We ran PBEsol ΔSCF on r²SCAN geometries on Ca on the Hf site adjacent to Nb on the Hf site (Ca_Hf–Nb_Hf) in m-HfO2 (charge -1, atom: O with 1 Nb at 1.87 Å, 1 Hf at 2.10 Å and 1 Ca at 2.38 Å, 1.9 Å from the defect) (remark: such values missed their lab check) and found that its core-level O 1s binding-energy shift (relative to the same site in the perfect crystal) is -0.07 eV and its core-level O 1s binding-energy shift (relative to the mean over O's sites in the perfect crystal) is -0.31 eV.
We ran r²SCAN + defect scattering theory on the rearranged defect that replaces one Al with N in LiAl in Fd-3m (remark: not checked against measurements) and found that its residual resistivity in the dilute limit is 236 μΩ cm per at.%.
We ran harmonic transition-state theory on RPBE//rev-vdW-DF2 on SiH2I2* scission to SiH2I* + I* over Ni-terminated δ-phase Ni2Si (100) (lattice axes b < a < c) carrying 2.9 preadsorbed PF3 per nm² (A = 1.05 nm²) (remark: the layer rearranges into a higher form than its reference, and a lower one may exist) and found that its log10 of the backward rate constant in s⁻¹ (300 °C, per site at unit coverages) is 1.6 and its log10 of the reaction probability per collision from the gas (300 °C, if the layer doesn't block it) is -4.7.
When SiI3OCH3(ads) → SiI2OCH3(ads) + I(ads) on NbSi2(10-12) (Si termination, O precoverage 11.7 nm⁻²) (A = 1.53 nm²) is calculated with RPBE//rev-vdW-DF2 (remark: not checked against measurements; the surface itself rearranges; the layer rearranges into a lower form than its reference; the layer rearranges into a higher form than its reference, and a lower one may exist; the layer has a lower arrangement that the search missed; may include a further rebuilding of the surface), the reaction energy (each species adsorbed separately) is -0.75 eV.
When polar orthorhombic (Pca21) ZrO2 (clamped to the polar phase's (101) plane at +2% biaxial strain, in its own lowest orientation) is calculated with r²SCAN+rVV10, the effective coordination number of Zr is 6.7, the mean bond length of Zr is 2.156 Å, the effective coordination number of O is 3.4 and the mean bond length of O is 2.156 Å.
We ran PBEsol on HSE06 geometries on Si on the Hf site adjacent to Ta on the Hf site (Si_Hf–Ta_Hf) in HfZrO4 in Pc, #7 (polar o-phase, (001) planes stacked Hf/Zr/Hf/Zr, q = 0, spin state S = 1/2, local symmetry ~C1) (remark: this charge is never the stable one) and found that its net spin on all the Hf atoms is 0.03 electrons, its net spin on all the O atoms is 0.25 electrons, its net spin on all the Si atoms is 0.00 electrons, its net spin on all the Ta atoms is 0.51 electrons and its net spin on all the Zr atoms is 0.20 electrons.
When As on the Si site adjacent to Cl on the C site (As_Si–Cl_C) in 4H-SiC in P63mc, #186 (4H polytype, charge -1, spin 1/2, on the hexagonal site of C and the hexagonal site of Si, about C1 symmetry, nucleus: Si with 4 C at 1.88 to 1.89 Å, 2.66 Å from the atom with the most spin) is calculated with DD-PBE0 on HSE06 geometries (remark: the isotropic part lacks core polarization), the isotropic ²⁹Si hyperfine coupling a is -16.4 MHz and the axial ²⁹Si hyperfine coupling b (A∥ = a + 2b) is -1.88 MHz.
When V_W-mediated Ni_W diffusion in bcc W (path: the lowest for long-range travel) is calculated with DFT-PBEsol (remark: this method missed its lab check), the lowest principal value of the saddle's elastic dipole less the ground state's orientation average (positive if it expands the crystal) is -4.6 eV, the middle principal value of the saddle's elastic dipole less the ground state's orientation average (positive if it expands the crystal) is 2.2 eV and the highest principal value of the saddle's elastic dipole less the ground state's orientation average (positive if it expands the crystal) is 2.4 eV.